Calculated properties

Q: What does r2SCAN+rVV10 give for the reaction O-Si(OEt)3* + NH2 → O-Si(OEt)2(OCHMe)* + NH3 (hydrogen abstraction by a radical; following O-H* + Si(OEt)4 → O-Si(OEt)3* + EtOH; the grafted Si is bonded to one O of the surface) on α-cristobalite SiO2(101) with 4.9 single silanols per nm² (1.63 nm² cell)?
A: The highest occupied level of the slab (after the step, with any gaseous product gone, relative to vacuum) is -4.22 eV, the lowest unoccupied level of the slab (after the step, with any gaseous product gone, relative to vacuum) is -1.31 eV and the change in the cell's outward dipole (after the step, with any gaseous product gone, from the surface before the step) is 0.00 e Å.